Calculations on I-substituted R3m InGaZnO4 (O-site fraction 1.56%, dopant density 7.7×10²⁰ cm⁻³) (crystal with Ga and Zn in separate layers, periodic array of neutral dopants, site beside 1 Ga and 3 Zn, at the undoped r2SCAN lattice, no spin-orbit coupling) with TASK on r2SCAN geometries (remark: not checked against measurements) yield a valence-band shift ΔEv relative to the undoped crystal, aligned at the host cores of -0.033 eV, a spectral weight retained by the valence band edge of 70 %, a projection of the VBM state onto I of 12 %, a ΔEC on doping (host-core aligned) of -0.045 eV, a spectral weight retained by the conduction band edge of 97 % and a CBM weight on I of 0.7 %.